ZnNi9O12H8F4 (P2/m)
functional: r2SCAN+U
weighted surface energy of the Wulff shape: 0.50 J m-2
fraction of the Wulff shape covered by the predominant {hkl} family: 29 %
flatness of the Wulff polyhedron: 1.22
elongation of the Wulff polyhedron: 2.09
Wulff crystal sphericity: 0.83
nanoparticle formation energy (size 5 nm): -1.373 eV per atom

Bi2Ga6Ir8K (P4/mmm)
functional: r²SCAN
weighted surface energy of the Wulff shape: 0.46 J m-2
fraction of the Wulff shape covered by the predominant {hkl} family: 75 %
flatness of the Wulff polyhedron: 6.29
elongation of the Wulff polyhedron: 1
Wulff crystal sphericity: 0.56
nanoparticle formation energy (size 5 nm): -0.246 eV per atom